Within r2SCAN+rVV10, a polar o-phase (Pca21) HfO2 (010) film with 6 layers of metal ions and vacuum on both sides (polar axis along c, under +3% biaxial strain, clean surfaces) (remark: not checked against measurements; it may have no barrier to the lower form; only metastable) is found to have an out-of-plane distance between metal-ion layers 1 and 2, numbered from each free surface and averaged over the two of 2.171 Å, an out-of-plane distance between metal-ion layers 2 and 3, numbered from each free surface and averaged over the two of 2.646 Å and an out-of-plane distance between metal-ion layers 3 and 4, numbered from each free surface and averaged over the two of 2.249 Å.